[PBE] marcasite-type CoTe₂, Cu at the Co position (CuCo), 1 out of 8: substitution energy = 0.5 eV
[revTPSS] PPbSe₃ in P2₁/c, S at the Se position (SSe) (site 1 of 3), 1 out of 24 (remark: doubtful: it includes the strain energy of another functional's geometry): substitution energy = -0.1 eV
[r2SCAN+D3(BJ)] GaP in R-3m, (0001) face, 6.3 Å thick layer (remark: doubtful: it includes the strain energy of another functional's geometry): surface energy = 1.2 J/m2 [experiment: GaP (zinc-blende, F-43m): surface energy = 1.9 J/m² ((110) face)]
[PBE] GaIn₃O₆ in R3: lattice constant a = 5.448 Å, lattice constant c = 14.43 Å
[PBE] NbW in Cmmm, (010) face, 6.8 Å thick layer: work function = 4.7 eV
[PBE] L12 Ni₃Si, (111) face, 10.0 Å thick layer: calculated band gap = 0.0 eV [experiment: bulk Ni3Si (Pm-3m): band gap = 0 eV (metallic, no gap)]
[r²SCAN] Al₇Au₃Lu in R-3c, Li at the Au position (LiAu), 1 out of 12: lattice constant a = 8.005 Å, lattice constant c = 20.88 Å, mean distance from the doped site to its 7 nearest neighbours = 2.570 Å, change in volume per atom = -0.199 %
[PBEsol] C₂SiZr in P6₃mc, neutral C-site vacancy (VC) (3-fold site), 32-site supercell: mean outward shift of the defect site's first shell of neighbours = 0.105 Å, largest shift of a host atom = 0.252 Å
[LDA] Hf₃N₄Zr in Imm2: density of states within about 0.4 eV of the Fermi level = 0.240 states/eV per atom
[r2SCAN+rVV10] AlB₂InP₄ in Amm2, Si at the Al position (SiAl) (site 1 of 2), 1 out of 4: calculated widest gap near the Fermi level = 0.391 eV, calculated gap between filled and empty levels = 0.000 eV
[PBE+rVV10L] MoNbSe₄ in Pmma: calculated band gap = 0.0 eV
[PET-OMat-S (machine-learned potential)] wurtzite AlP in P6₃mc, Se at the P position (SeP), 1 out of 18: substitution energy = 0.0 eV